At the LDA level, the (010) surface of Li3OsO4 (space group C2/m) (7.2 Å film) (remark: not the ground state) shows a work function Φ of 4.8 eV. At the DD-r²SCANH level, a Sn substitutional on Si (site 4 of 4) in 8H-carborundum (dopant: Sn, 12.5%) shows a theoretical max. energy gap near EF of 1.653 eV and a theoretical ε(lowest unoccupied) − ε(highest occupied) of 1.653 eV. In experiments on undoped SiC (8H, P63mc), the band gap is 2.86 eV (indirect, exciton gap). According to PET-OMat-S (machine-learned potential), a neutral Ba monovacancy (8-fold site) in Ba2Bi (space group No. 139) (30-site supercell, μ_Bi at the Bi-rich limit) has an energy of formation of -1.0 eV. At the HSE06 level, the (100) MoNiP2Sr surface (space group No. 119) (film thickness 3.9 Å) (remark: doubtful: differences from other cells or methods may come from unequal k-meshes, smearings or other settings) shows a largest single-site spin moment (m_max) of 1.406 μ_B.